With transition-state theory on optB88-vdW//r2SCAN+rVV10, we obtain for RuO4 adsorbed on a full inhibitor layer of iodoethane (bound by EtI → C2H4* + I* + ½ H2; 2.5 per nm²), less one molecule per cell, on clean Ru(0001) surface (lateral cell area: 1.57 nm²) (remark: not checked against measurements; with estimated vibrations) an activation energy of non-dissociative desorption at 250 °C (Arrhenius) of 4.19 eV, a common logarithm of k_des in s⁻¹ for the molecularly adsorbed species leaving intact at 150 °C of -32.2, a common logarithm of k_des in s⁻¹ for the molecularly adsorbed species leaving intact at 250 °C of -22.6 and a common logarithm of k_des in s⁻¹ for the molecularly adsorbed species leaving intact at 350 °C of -16.2.

Calculations on (diethylamino)trimethylsilane adsorbed on amorphous Si3N4 with 4.3 NH2 and 4.3 NH per nm² (1.16 nm² cell) with transition-state theory on HSE06-D3(BJ)//r2SCAN+rVV10 (remark: not checked against measurements; one patch of a glass that a learned potential made; the slab has a lower form) yield an activation energy of non-dissociative desorption at 250 °C (Arrhenius) of 0.76 eV, a common logarithm of k_des in s⁻¹ for the molecularly adsorbed species leaving intact at 150 °C of 9.0, a common logarithm of k_des in s⁻¹ for the molecularly adsorbed species leaving intact at 250 °C of 10.8, a common logarithm of k_des in s⁻¹ for the molecularly adsorbed species leaving intact at 350 °C of 11.9 and a common logarithm of k_des in s⁻¹ for the molecularly adsorbed species leaving intact at 450 °C of 12.7.

Calculations on Mo(C6H6)2 adsorbed on a full inhibitor layer of bis(dimethylamino)dimethylsilane (bound by SiMe2(NMe2)2 → SiC4H12N* + C2H6N*; 1.1 per nm²) on clean (100) surface of TiN (lateral cell area: 1.78 nm²) with transition-state theory on r2SCAN+rVV10 (remark: not checked against measurements; a structure isn't fully relaxed; its electronic state is in doubt; with estimated vibrations) yield an activation energy of non-dissociative desorption at 250 °C (Arrhenius) of 0.59 eV, a log10 of the frequency factor for molecular desorption in s⁻¹ at 250 °C of 16.4, a common logarithm of k_des in s⁻¹ for the molecularly adsorbed species leaving intact at 150 °C of 9.4, a common logarithm of k_des in s⁻¹ for the molecularly adsorbed species leaving intact at 250 °C of 10.7 and a common logarithm of k_des in s⁻¹ for the molecularly adsorbed species leaving intact at 350 °C of 11.6.

Calculations on trimethoxy(phenyl)silane adsorbed on a-HfO2 with an OH site density of 6.7 sites/nm² (lateral cell area: 1.19 nm²) with transition-state theory on rev-vdW-DF2//r2SCAN+rVV10 (remark: not checked against measurements; includes a surface proton's move; one patch of a glass that a learned potential made) yield an activation energy of non-dissociative desorption at 250 °C (Arrhenius) of 1.28 eV, a common logarithm of k_des in s⁻¹ for the molecularly adsorbed species leaving intact at 150 °C of 6.5, a common logarithm of k_des in s⁻¹ for the molecularly adsorbed species leaving intact at 250 °C of 9.4, a common logarithm of k_des in s⁻¹ for the molecularly adsorbed species leaving intact at 350 °C of 11.4 and a common logarithm of k_des in s⁻¹ for the molecularly adsorbed species leaving intact at 450 °C of 12.8.

Calculations on bis(ethylbenzene)molybdenum adsorbed on a full inhibitor layer of acetylacetone (enol) (bound by Hacac + OH* → C5H7O2* + H2O; 3.6 per nm²) on a-Al2O3 with an OH site density of 7.2 sites/nm² (lateral cell area: 1.11 nm²) with transition-state theory on HSE06-D3(BJ)//r2SCAN+rVV10 (remark: not checked against measurements; crowded by its periodic images; one patch of a glass that a learned potential made; the slab has a lower form; with estimated vibrations) yield an activation energy of non-dissociative desorption at 250 °C (Arrhenius) of 0.77 eV, a common logarithm of k_des in s⁻¹ for the molecularly adsorbed species leaving intact at 150 °C of 9.3, a common logarithm of k_des in s⁻¹ for the molecularly adsorbed species leaving intact at 250 °C of 11.1 and a common logarithm of k_des in s⁻¹ for the molecularly adsorbed species leaving intact at 350 °C of 12.2.

Calculations on bis(tert-butylimido)bis(dimethylamido)molybdenum adsorbed on a full inhibitor layer of (dimethylamino)trimethylsilane (bound by SiMe3(NMe2) → SiC5H14N* + ½ H2; 2.0 per nm²), less one molecule per cell, on clean W(110) surface (lateral cell area: 1.48 nm²) with transition-state theory on optB88-vdW//r2SCAN+rVV10 (remark: not checked against measurements; the inhibitors move aside, over an unknown barrier; with estimated vibrations) yield an activation energy of non-dissociative desorption at 250 °C (Arrhenius) of 3.14 eV, a common logarithm of k_des in s⁻¹ for the molecularly adsorbed species leaving intact at 150 °C of -13.9, a common logarithm of k_des in s⁻¹ for the molecularly adsorbed species leaving intact at 250 °C of -6.7 and a common logarithm of k_des in s⁻¹ for the molecularly adsorbed species leaving intact at 350 °C of -1.9.

With transition-state theory on ωB97M-V//r2SCAN+rVV10, we obtain for methoxo(methyl)bis(methylcyclopentadienyl)hafnium adsorbed on a-SiO2 with an OH site density of 4.1 sites/nm² (lateral cell area: 1.45 nm²) (remark: not checked against measurements; one patch of a glass that a learned potential made; the reference surface relaxed to a lower form; the slab has a lower form) an activation energy of non-dissociative desorption at 250 °C (Arrhenius) of 1.51 eV, a common logarithm of k_des in s⁻¹ for the molecularly adsorbed species leaving intact at 150 °C of 1.9, a common logarithm of k_des in s⁻¹ for the molecularly adsorbed species leaving intact at 250 °C of 5.4, a common logarithm of k_des in s⁻¹ for the molecularly adsorbed species leaving intact at 350 °C of 7.7 and a common logarithm of k_des in s⁻¹ for the molecularly adsorbed species leaving intact at 450 °C of 9.4.

Calculations on bis(ethylcyclopentadienyl)ruthenium adsorbed on a full inhibitor layer of aniline (bound by aniline + OH* → C6H6N* + H2O; 2.3 per nm²), less one molecule per cell, on hydroxylated m-ZrO2(-111), bridging OH coverage 4.5 nm⁻² (lateral cell area: 1.33 nm²) with transition-state theory on HSE06-D3(BJ)//r2SCAN+rVV10 (remark: not checked against measurements; with estimated vibrations) yield an activation energy of non-dissociative desorption at 250 °C (Arrhenius) of 1.33 eV, a common logarithm of k_des in s⁻¹ for the molecularly adsorbed species leaving intact at 150 °C of 2.3, a common logarithm of k_des in s⁻¹ for the molecularly adsorbed species leaving intact at 250 °C of 5.4 and a common logarithm of k_des in s⁻¹ for the molecularly adsorbed species leaving intact at 350 °C of 7.4.

Calculations on methoxo(methyl)bis(methylcyclopentadienyl)hafnium adsorbed on a full inhibitor layer of 3-hexyne (bound by hexyne → C6H9* + ½ H2; 2.7 per nm²), less one molecule per cell, on clean Cu(111) surface (lateral cell area: 1.48 nm²) with transition-state theory on rev-vdW-DF2//r2SCAN+rVV10 (remark: not checked against measurements; with estimated vibrations) yield an activation energy of non-dissociative desorption at 250 °C (Arrhenius) of 0.73 eV, a common logarithm of k_des in s⁻¹ for the molecularly adsorbed species leaving intact at 150 °C of 10.1, a common logarithm of k_des in s⁻¹ for the molecularly adsorbed species leaving intact at 250 °C of 11.8 and a common logarithm of k_des in s⁻¹ for the molecularly adsorbed species leaving intact at 350 °C of 12.9.

Calculations on tetrakis(dimethylamido)titanium adsorbed on a full inhibitor layer of bis(dimethylamino)dimethylsilane (bound by SiMe2(NMe2)2 + H* → SiC4H12N* + C2H7N; 2.0 per nm²) on a-TiO2 with an OH site density of 4.1 sites/nm² (lateral cell area: 1.46 nm²) with transition-state theory on optB88-vdW//r2SCAN+rVV10 (remark: not checked against measurements; one patch of a glass that a learned potential made; with estimated vibrations) yield an activation energy of non-dissociative desorption at 250 °C (Arrhenius) of 1.04 eV, a common logarithm of k_des in s⁻¹ for the molecularly adsorbed species leaving intact at 150 °C of 6.4, a common logarithm of k_des in s⁻¹ for the molecularly adsorbed species leaving intact at 250 °C of 8.8 and a common logarithm of k_des in s⁻¹ for the molecularly adsorbed species leaving intact at 350 °C of 10.4.

With transition-state theory on r2SCAN+rVV10, we obtain for H2O adsorbed on a full inhibitor layer of (dimethylamino)trimethylsilane (bound by SiMe3(NMe2) + H* → SiC3H9* + C2H7N; 3.9 per nm²) on a-Ta2O5 with an OH site density of 4.7 sites/nm² (lateral cell area: 1.27 nm²) (remark: this method missed its lab check on layers' densities and losses; one patch of a glass that a learned potential made; the slab has a lower form) an activation energy of non-dissociative desorption at 250 °C (Arrhenius) of 0.67 eV, a log10 of the frequency factor for molecular desorption in s⁻¹ at 250 °C of 16.4, a common logarithm of k_des in s⁻¹ for the molecularly adsorbed species leaving intact at 150 °C of 8.4, a common logarithm of k_des in s⁻¹ for the molecularly adsorbed species leaving intact at 250 °C of 9.9, a common logarithm of k_des in s⁻¹ for the molecularly adsorbed species leaving intact at 350 °C of 11.0 and a common logarithm of k_des in s⁻¹ for the molecularly adsorbed species leaving intact at 450 °C of 11.7.

With transition-state theory on optB88-vdW//r2SCAN+rVV10, we obtain for tricarbonyl(cycloheptatriene)molybdenum adsorbed on a full inhibitor layer of pyridine (bound by pyridine → C5H4N* + ½ H2; 4.6 per nm²) on bare Mo(110) (1.54 nm² cell) (remark: not checked against measurements; with estimated vibrations) an activation energy of non-dissociative desorption at 250 °C (Arrhenius) of 0.62 eV, a common logarithm of k_des in s⁻¹ for the molecularly adsorbed species leaving intact at 150 °C of 10.5, a common logarithm of k_des in s⁻¹ for the molecularly adsorbed species leaving intact at 250 °C of 12.0 and a common logarithm of k_des in s⁻¹ for the molecularly adsorbed species leaving intact at 350 °C of 12.9.